Simulation summary

monoclinic ordered Sc₀.₁₂₅Al₀.₈₇₅N (space group Cm), Ba_Sc, an ordered alloy by DFT-r2SCAN -> distance from the Ba atom to its nearest neighbour, N (charge -1) 2.36 Å, displacement of the Ba atom from the lattice site (charge -1) 0.21 Å